Calculated properties

formula  space group  case  theory  remark  result
monoclinic hafnium oxide  P2_1/c  pair made of Nb on the Hf site and In on the Hf site, net spin 0 μB at charge 0 and 1 μB at charge -1  DD-r2SCAN  such barriers missed their lab check, and real ones can be far lower  ΔEb for electron capture, q = 0 (classical, from potential energy curves along the configuration coordinate) 0.41 eV; non-radiative electron-capture barrier by Marcus theory, starting from charge state 0 0.40 eV
cassiterite (tin dioxide)  -  Tc on the Sn site, net spin 1 μB at charge +2 and 2 μB at charge +1  HISS  such barriers missed their lab check, and real ones can be far lower  ΔEb for electron capture, q = +2 (classical, from potential energy curves along the configuration coordinate) 1.37 eV; non-radiative electron-capture barrier by Marcus theory, starting from charge state +2 1.30 eV; hole capture barrier Eb (classical, CCD, initial charge state q = +1) 0.00 eV; Marcus hole-capture barrier, q = +1 0.00 eV
zincite (zinc oxide)  -  pair made of a Zn monovacancy and N on the O site, net spin 2 μB at charge -1 and 1 μB at charge -2  DD-r2SCAN  one charge is never the lowest (negative U); such barriers missed their lab check, and real ones can be far lower  ΔEb for electron capture, q = -1 (classical, from potential energy curves along the configuration coordinate) 0.03 eV; non-radiative electron-capture barrier by Marcus theory, starting from charge state -1 0.08 eV; Marcus hole-capture barrier, q = -2 0.28 eV
rock-salt magnesium oxide  -  Mn on the Mg site, net spin 4 μB at charge +1 and 5 μB at charge 0  HSE06  such barriers missed their lab check, and real ones can be far lower  ΔEb for electron capture, q = +1 (classical, from potential energy curves along the configuration coordinate) 0.57 eV; non-radiative electron-capture barrier by Marcus theory, starting from charge state +1 0.69 eV; Marcus hole-capture barrier, q = 0 0.13 eV
4H-silicon carbide  -  pair made of a Si monovacancy and Ge on the Si site, on the quasi-cubic site of Si and the quasi-cubic site of Si, net spin 2 μB at charge -2 and 1 μB at charge -3  DD-r2SCAN  the spin is unsure; the pair isn't bound at some charges; the carrier changes its orbital on the way; from an extrapolated curve; such barriers missed their lab check, and real ones can be far lower  ΔEb for electron capture, q = -2 (classical, from potential energy curves along the configuration coordinate) 0.05 eV
diamond cubic silicon  -  pair made of S at a substitutional site and Au at a substitutional site, net spin 1 μB at charge 0 and 0 μB at charge -1  DD-r2SCAN  such barriers missed their lab check, and real ones can be far lower  ΔEb for electron capture, q = 0 (classical, from potential energy curves along the configuration coordinate) 0.00 eV; non-radiative electron-capture barrier by Marcus theory, starting from charge state 0 0.00 eV; Marcus hole-capture barrier, q = -1 1.34 eV
HfZrO4  Pc  Mg on Hf's site next to a vacancy of O, on the O site with 2 Hf + 1 Zr neighbours at a mean 2.11 Å, net spin 1 μB at charge -1 and 0 μB at charge -2, in a metastable form at charge -2  r2SCAN  such barriers missed their lab check, and real ones can be far lower  ΔEb for electron capture, q = -1 (classical, from potential energy curves along the configuration coordinate) 0.03 eV; non-radiative electron-capture barrier by Marcus theory, starting from charge state -1 0.04 eV
anatase TiO2  I41/amd  Sc on Ti's site, net spin 1 μB at charge 0 and 0 μB at charge -1  r2SCAN  the same atoms are lower as another defect; the host also self-traps holes; from an extrapolated curve; such barriers missed their lab check, and real ones can be far lower  hole capture barrier Eb (classical, CCD, initial charge state q = -1) 0.16 eV; Marcus hole-capture barrier, q = -1 0.19 eV
zinc-blende cadmium telluride  -  interstitial H, net spin 1 μB at charge 0 and 0 μB at charge -1  HSE06  one charge is never the lowest (negative U); one vibration describes it poorly; from an extrapolated curve; such barriers missed their lab check, and real ones can be far lower  hole capture barrier Eb (classical, CCD, initial charge state q = -1) 0.05 eV
zinc-blende GaAs  F-43m  Cl on As's site, net spin 0 μB at charge +2 and 1 μB at charge +1  HSE06  one charge is never the lowest (negative U); such barriers missed their lab check, and real ones can be far lower  ΔEb for electron capture, q = +2 (classical, from potential energy curves along the configuration coordinate) 0.01 eV
monoclinic zirconia  P2_1/c  interstitial N, net spin 0 μB at charge -1 and 1 μB at charge -2  r2SCAN  a lower electronic state was found; one charge is never the lowest (negative U); one vibration describes it poorly; from an extrapolated curve; such barriers missed their lab check, and real ones can be far lower  ΔEb for electron capture, q = -1 (classical, from potential energy curves along the configuration coordinate) 0.87 eV; non-radiative electron-capture barrier by Marcus theory, starting from charge state -1 0.44 eV
corundum (alumina)  -  pair made of interstitial H and Hf on the Al site, net spin 0 μB at charge +2 and 1 μB at charge +1, in a metastable form at charge +2  HISS  one charge is never the lowest (negative U); the pair isn't bound at some charges; one vibration describes it poorly; such barriers missed their lab check, and real ones can be far lower  hole capture barrier Eb (classical, CCD, initial charge state q = +1) 0.12 eV